conversion of SiH4* + Cl* to SiH3* + HCl* on the Si-terminated (011) slab of RhSi in the MnP structure (unit cell with b < a < c) | optB88-vdW//rev-vdW-DF2 (remark: the same calculation in rev-vdW-DF2 missed its lab check) | activation energy relative to the separately adsorbed reactants 1.53 eV
reaction Co(iPr-amd)* + H* → Co* + HiPr-amd* on Co/Si-terminated CoSi(100), HiPr-amd: N,N'-diisopropylacetamidine, iPr-amd: N,N'-diisopropylacetamidinate | RPBE//rev-vdW-DF2 (remark: only an estimate, as no saddle converged) | activation energy relative to the separately adsorbed reactants 1.63 eV
Si2H6* + Cl* -> SiH3SiH2* + HCl* on Ni/Si-terminated NiSi (111) | RPBE//rev-vdW-DF2 | activation energy relative to the separately adsorbed reactants 1.19 eV
the reaction Ru(EtCp)2* + H* → Ru(EtCp)* + EtCpH* on Ru(10-15), EtCpH: 1-ethylcyclopentadiene | optB88-vdW//rev-vdW-DF2 (remark: the same calculation in rev-vdW-DF2 missed its lab check; the saddle is only one stage's, and another may be higher; DFT didn't follow the whole path) | activation energy relative to the separately adsorbed reactants 1.05 eV
reaction Al(C2H5)3Br* + TaBr4* → Al(C2H5)2Br* + Ta(C2H5)Br4* on the Al-terminated Al3Ta(110) surface | optB88-vdW//rev-vdW-DF2 (remark: the same calculation in rev-vdW-DF2 missed its lab check; the barrier may be too low, as DFT didn't follow the whole path) | activation energy relative to the separately adsorbed reactants 1.86 eV
the reaction CCCHCHO* + O* → CCCHCO* + OH* on Cu(111) | rev-vdW-DF2 (remark: this method missed its lab check) | activation energy relative to the separately adsorbed reactants 1.42 eV
the reaction Ni(tmeda)Cl2* + AlCl3* → Ni(tmeda)Cl* + AlCl4* on Al/Ni-terminated NiAl(110), tmeda: tetramethylethylenediamine | RPBE//rev-vdW-DF2 (remark: the path may rise further; a lower minimum lies just before the saddle; only an estimate, as no saddle converged; further bonds break past the saddle) | activation energy relative to the separately adsorbed reactants 0.82 eV
reaction Ta(N(CH3)2)* + H* → Ta* + HN(CH3)2* on N-terminated ε-TaN(10-11) | RPBE//rev-vdW-DF2 (remark: the saddle is only one stage's, and another may be higher; DFT didn't follow the whole path) | activation energy relative to the separately adsorbed reactants 2.72 eV
reaction Ir(EtCp)(CO)2* + O* → Ir(CO)2* + cyclo[C(CH2CH3)(O)CHCHCHCH]* on Ir(111) | RPBE//rev-vdW-DF2 (remark: the saddle is only one stage's, and another may be higher; a lower path, on which other bonds change too, may exist; a much lower path may exist; DFT didn't follow the whole path) | activation energy relative to the separately adsorbed reactants 1.48 eV
reaction AlH(CH3)2Br* + TiBr3* → Ti(CH3)Br3* + AlH(CH3)Br* on the Al-terminated Al3Ti(110) surface | optB88-vdW//rev-vdW-DF2 (remark: the same calculation in rev-vdW-DF2 missed its lab check; the program warned about an electronic state) | activation energy relative to the separately adsorbed reactants 0.41 eV
reaction Ta(N(CH3)2)* + H* → Ta* + HN(CH3)2* on Si-terminated TaSi2(10-12) | r²SCAN+rVV10//rev-vdW-DF2 (remark: the same calculation in rev-vdW-DF2 missed its lab check; the saddle is only one stage's, and another may be higher; DFT didn't follow the whole path) | activation energy relative to the separately adsorbed reactants 2.11 eV
CH2CH* + O* -> C2H2* + OH* on Mo (111) | r²SCAN+rVV10//rev-vdW-DF2 (remark: the same calculation in rev-vdW-DF2 missed its lab check) | activation energy relative to the separately adsorbed reactants 1.10 eV
the reaction MoCl4* + H* → MoCl3* + HCl* on Si-terminated tetragonal MoSi2(112) | RPBE//rev-vdW-DF2 (remark: the barrier may be too low, as DFT didn't follow the whole path) | activation energy relative to the separately adsorbed reactants 1.33 eV
the reaction SiF* + H* → HF* + Si* on Si-terminated C49-TiSi2(021) (axes a < c < b) | rev-vdW-DF2 (remark: this method missed its lab check) | activation energy relative to the separately adsorbed reactants 2.22 eV
the reaction RhCl(PF3)2* + H* → Rh(PF3)2* + HCl* on Rh(111) precovered with 12.7 H per nm², 1.57 nm² cell | optB88-vdW//rev-vdW-DF2 (remark: the same calculation in rev-vdW-DF2 missed its lab check on clean surfaces' barriers) | activation energy relative to the separately adsorbed reactants 1.18 eV
the reaction Al(C2H5)* + H* → Al* + C2H6* on Al/Sc-terminated Al3Sc(111) | r²SCAN+rVV10//rev-vdW-DF2 (remark: the same calculation in rev-vdW-DF2 missed its lab check) | activation energy relative to the separately adsorbed reactants 1.96 eV